DFT results

We ran HSE06 + transition-state theory with r²SCAN prefactors on H interstitial in amorphous InGaZnO4 (independent structural model 8 with 168 atoms) (remark: a learned potential made the glass; the activation energy is too high, to judge by measurements; corrected for the glass's own relaxation) and found that its effective activation energy of defect diffusion, charge state +1, 100 to 400 °C is 1.28 eV and its Arrhenius pre-exponential of the diffusivity as log10(D_0 in cm²/s), q = +1, T = 100–400 °C is -2.0.
We ran r²SCAN on the Σ3(33-1)/(1 1 13)[1-10] asymmetric tilt GB in diamond cubic Si (remark: from thin grains and few k-points, so it can be tenths of an eV off; the two grains' band edges are offset, which narrows the gap) and found that its calculated band gap is 0.00 eV.